r2SCAN run on Pd₂Cu₁₁Zn₇ in I4/mmm finished: D_calc = 9.10 g cm⁻³, E_hull (compound itself excluded from the hull) = 15 meV atom⁻¹, cohesive energy = 3.23 eV atom⁻¹, density of states at the Fermi level = 0.27 per eV per atom
Meep, on r2SCAN with the gap of HSE06 run on Ge₂TeSe in R3̄m finished: wire-grid polarizer extinction ratio at 193 nm = 1.5 dB, wire-grid transmittance T at λ = 193 nm = 14 %